Crystal & Symmetry & System & Method & Remark & Result & experiment \\
\hline
ZrS2 & R-3m & - & HSE06+D3(BJ) & doubtful: it includes the strain energy of another functional's geometry & enthalpy of formation -1.82 eV per atom & ZrS2 (P-3m1): formation enthalpy -135.3 kcal/mol (298 K) \\
Ag2ZnGeS2Se2 & Fmm2 & - & DFT (r2SCAN) & doubtful & hole effective mass m_h* harmonically averaged over directions 0.235 m0 & - \\
beta-brass (CuZn) & Pm3̄m & - & LDA (VWN) & - & density of electronic states g(E) within roughly 0.2 eV on either side of the Fermi level 0.244 states/eV per atom; ⟨v_F⟩ 13.58 10⁵ m/s & - \\
WCo2Zn & P4/mmm & -2.4% biaxial strain in the (001) plane & DFT (PBEsol) & - & density of electronic states g(E) within roughly 0.2 eV on either side of the Fermi level 0.776 states/eV per atom; ⟨v_F⟩ 3.726 10⁵ m/s; mean in-plane stress (negative in compression) -7.917 GPa & - \\
FePtO₄ & Imm2 & - & DFT (LDA) & doubtful: it includes the strain energy of another functional's geometry & enthalpy of formation -1.30 eV per atom & - \\
Nb₅Mo₄Fe & P4/mmm & - & AM05 & - & net magnetization 0.08 μ_B/atom & - \\
TiPt₇ & I4/mmm & - & PET-OMat-S (machine-learned potential) & without LO-TO splitting & highest Γ-point phonon frequency 210 cm^-1 & - \\
BaAg2SiS3Se & Cmm2 & - & hybrid DFT (HSE06) & - & volume per atom 24.1 A^3/atom & - \\